Calculated properties

Calculations on PtSrSO6 (space group P312) with GGA-PBEsol yield a static relative permittivity of 10.0. Calculations on Na2GeMoN4 (space group I-4) (+0.8% uniaxial strain along [001]) with GGA-PBEsol yield a static relative permittivity of 13.2.